crystal, space group, case, theory, remark, computed E_gap [eV], experimental value
tetragonal rutile SnO2, -, -, DD-r²SCANH with spin-orbit coupling, -, 3.97, band gap 3.5 eV (rutile)
Ti4BaO9, "Pmmn, no. 59", -, HSE06, -, 4.45, band gap 3.7 eV
GaBi3O6, "Cmc21, no. 36", -, an optimally tuned hybrid with spin-orbit coupling, -, 3.23, -
Mg2TeO5, "Cmcm, no. 63", -, HSE06, -, 4.17, -
GaHoCaO4, "Pnma, no. 62", -, HSE06, 4f levels left out, 5.31, -
DySeF, "Pnma, no. 62", start: r²SCAN, GW (G0W0 from r²SCAN), 4f levels left out, 4.77, -
CrRb2O4, "Pnma, no. 62", -, HSE06, -, 4.60, -
AgPt15B16, "Cm, no. 8", -, LDA, -, 0.00, -